Calculated properties

a C dangling bond (backed by three C) with added H near the interface of SiO2 on diamond(111), 0.9 Å into the diamond from interface 2
functional: DFT (r2SCAN)
remark: one site in one model; a lower structure may be missing; not checked against measurements
binding energy (positive if bound) relative to interstitial H 3.0 Å into the diamond (Fermi level at the VBM of diamond): 6.02 eV
binding energy (positive if bound) relative to interstitial H 3.0 Å into the diamond (Fermi level at mid-gap of diamond): 6.97 eV
binding energy (positive if bound) relative to interstitial H 3.0 Å into the diamond (Fermi level at the CBM of diamond): 4.29 eV